Simulation summary

At the HSE12s level, a (0001)-oriented Cu1 Hf2 Zn6 surface (space group P-3m1, trigonal) (11.1 Å film) (remark: doubtful: it includes the strain energy of another functional's geometry) shows a surface energy per unit area of 1.11 J/m2. According to PET-OMAD-S (machine-learned potential), the (001) surface of IrAsTe (space group P21/c) (9.3 Å film) has a surface energy per unit area of 0.99 J/m2. According to DFT-HSE06, a (10-11)-oriented Au1 In4 Ni2 surface (space group R-3m, rhombohedral) (7.2 Å film) (remark: doubtful: it includes the strain energy of another functional's geometry) has a surface energy per unit area of 0.84 J/m2. At the PET-MAD-S 1.6 (machine-learned potential) level, a (10-11)-oriented Hf1 Nb2 Ta2 surface (space group R-3m, rhombohedral) (11.7 Å film) shows a surface energy per unit area of 2.63 J/m2. According to r2SCAN+SOC, the (110) surface of alpha-ZrSi (space group Pnma) (8.3 Å film) has a surface energy per unit area of 1.88 J/m2. At the DFT-PBEsol level, a (0001)-oriented Bi1 O3 Y1 surface (space group R-3, rhombohedral) (4.9 Å film) shows a surface energy per unit area of 1.43 J/m2. According to DFT-HSE06, a (100)-oriented Ta1 Zn8 surface (space group I4/mmm, tetragonal) (12.3 Å film) (remark: doubtful: it includes the strain energy of another functional's geometry) has a surface energy per unit area of 0.82 J/m2. At the r2SCAN+SOC level, a (10-10)-oriented Ag1 In1 surface (space group P6/mmm, hexagonal) (18.1 Å film) (remark: doubtful: it includes the strain energy of another functional's geometry) shows a surface energy per unit area of 0.56 J/m2.